Calculated properties

ZnCo3Al2 (P4/mmm) by HISS -> DOS within ~0.2 eV of E<sub>F</sub> 0.184 states/eV per atom
ScSbSe (P4/nmm), +3% uniaxial strain along [001] by HSE -> DOS within ~0.2 eV of E<sub>F</sub> 0.347 states/eV per atom, E<sub>strain</sub> 6.074 meV atom⁻¹, uniaxial stress σ (positive in tension) 2.722 GPa
vanadium silicide (V<sub>5</sub>Si) (Cmmm) by HSE12s -> DOS within ~0.2 eV of E<sub>F</sub> 0.548 states/eV per atom
intermetallic CaMgPd<sub>2</sub>Ga<sub>2</sub> (P-3m1) by MS2 -> DOS within ~0.2 eV of E<sub>F</sub> 0.393 states/eV per atom
RhPd2Sn (P4/mmm), on the lattice of RhNi2Sn by GGA-PBEsol -> DOS within ~0.2 eV of E<sub>F</sub> 0.785 states/eV per atom, average v<sub>F</sub> 3.309 10⁵ m/s
strontium copper zinc oxide (Sr<sub>2</sub>CuZnO<sub>4</sub>) (P4/mmm), +2% biaxial strain in the (001) plane by HSE -> DOS within ~0.2 eV of E<sub>F</sub> 0.074 states/eV per atom, E<sub>strain</sub> 8.025 meV atom⁻¹, average in-plane stress (tensile positive) 3.836 GPa
intermetallic HfSn<sub>2</sub> (Cmcm), -1.5% biaxial strain in the (001) plane by r2SCAN+rVV10 -> DOS within ~0.2 eV of E<sub>F</sub> 0.333 states/eV per atom
intermetallic MgLa<sub>3</sub>Y<sub>2</sub> (P4/mmm), +0.75% uniaxial strain along [110] by r²SCAN (remark: doubtful: it relaxed to a cell whose proportions differ from the given one's by over 8%) -> DOS within ~0.2 eV of E<sub>F</sub> 1.404 states/eV per atom, E<sub>strain</sub> 0.057 meV atom⁻¹, uniaxial stress σ (positive in tension) 0.175 GPa